compound; space group; case; lab value; theory; result
pyrite-type platinum diantimonide; Pa-3; -; density 10.97 g/cm³ (geversite, X-ray density), a = 6.43 Å (cubic); GGA-PBEsol; "density 10.81 g/cm³; mean distance to the nearest neighbour 2.676 Å; lattice constant a 6.459 Å; mean distance from the Pt site to its 6 nearest neighbours 2.676 Å"
CuRuW2; I4/mmm; -; -; GGA-PBEsol; "density 15.73 g/cm³; mean distance to the nearest neighbour 2.679 Å; lattice constant a 3.788 Å; lattice constant c 7.831 Å; mean distance from the W site to its 12 nearest neighbours 2.709 Å"
AlBN2; P-4m2; -; -; GGA-PBEsol; "density 3.388 g/cm³; mean distance to the nearest neighbour 1.693 Å; lattice constant a 2.795 Å; lattice constant c 4.128 Å; mean distance from the B site to its 4 nearest neighbours 1.642 Å"
CNRuTa; P3m1; -; -; GGA-PBEsol; "density 12.20 g/cm³; mean distance to the nearest neighbour 2.076 Å; lattice constant a 2.932 Å; lattice constant c 5.634 Å; mean distance from the Ru site to its 6 nearest neighbours 2.211 Å"
NiAs-type PtSb; P63/mmc; -; a = 4.13, c = 5.472 Å (NiAs type); GGA-PBEsol; "density 12.79 g/cm³; mean distance to the nearest neighbour 2.749 Å; lattice constant a 4.172 Å; lattice constant c 5.459 Å; mean distance from the Pt site to its 8 nearest neighbours 2.759 Å"
rutile-type iridium(IV) oxide; -; -; density 11.7 g/cm³ (tetragonal, 298 K), a = 4.49, c = 3.14 Å (rutile); GGA-PBEsol; "density 11.81 g/cm³; mean distance to the nearest neighbour 1.953 Å; lattice constant a 4.472 Å; lattice constant c 3.154 Å; mean distance from the Ir site to its 6 nearest neighbours 1.976 Å"
CuInPd2; P-6m2; -; -; r²SCAN; "density 10.17 g/cm³; mean distance to the nearest neighbour 2.634 Å; lattice constant a 3.016 Å; lattice constant c 8.110 Å; mean distance from the Pd site to its 12 nearest neighbours 2.845 Å"
rock-salt zirconium(III) nitride; -; (001) biaxial strain, ε = +2.4%; unstrained ZrN (B1, Fm-3m): density 7.3 g/cm³ (X-ray); GGA-PBEsol; "density 7.135 g/cm³; mean distance to the nearest neighbour 2.254 Å; shortest distance from N to its first shell of neighbours 2.254 Å; longest distance from N to its first shell of neighbours 2.331 Å; strain normal to the (001) plane -0.966 %"
ScGaAlN3; P3m1; -; -; GGA-PBEsol; "density 5.266 g/cm³; mean distance to the nearest neighbour 2.106 Å; lattice constant a 3.023 Å; lattice constant c 7.320 Å; mean distance from the Ga site to its 6 nearest neighbours 2.126 Å"
rock-salt calcia; -; -; density 3.4 g/cm³ (298 K); GGA-PBEsol; "density 3.419 g/cm³; mean distance from Ca to its 6 nearest neighbours 2.388 Å"
MgO2Sn; P-4m2; -; -; GGA-PBEsol; "density 4.757 g/cm³; mean distance to the nearest neighbour 2.084 Å; lattice constant a 3.408 Å; lattice constant c 5.260 Å; mean distance from the Sn site to its 4 nearest neighbours 2.318 Å"
Ag3Ti; I4/mmm; -; -; GGA-PBEsol; "density 9.380 g/cm³; mean distance to the nearest neighbour 2.817 Å; lattice constant a 4.159 Å; lattice constant c 7.604 Å; mean distance from the Ag site to its 12 nearest neighbours 2.859 Å"
PdRu; P4/mmm; -; -; GGA-PBEsol; "density 12.40 g/cm³; mean distance to the nearest neighbour 2.671 Å; mean distance from Pd to its 12 nearest neighbours 2.699 Å; mean distance from Ru to its 12 nearest neighbours 2.699 Å"
CMo2Si; Pmm2; -; -; r²SCAN; "density 7.504 g/cm³; mean distance to the nearest neighbour 2.280 Å; lattice constant a 2.939 Å; lattice constant b 3.032 Å; lattice constant c 5.761 Å; mean distance from the Mo site to its first shell of neighbours 2.223 Å"
AgAlNbRu; I-4m2; -; -; GGA-PBEsol; "density 8.816 g/cm³; mean distance to the nearest neighbour 2.685 Å; lattice constant a 3.797 Å; lattice constant c 8.594 Å; mean distance from the Nb site to its 12 nearest neighbours 2.806 Å"
half-Heusler titanium cobalt antimonide; F-43m; (001) biaxial strain, ε = -1.2%; -; GGA-PBEsol; "density 7.837 g/cm³; mean distance to the nearest neighbour 2.506 Å; shortest distance from Sb to its first shell of neighbours 2.506 Å; longest distance from Sb to its first shell of neighbours 2.506 Å; strain normal to the (001) plane 0.804 %"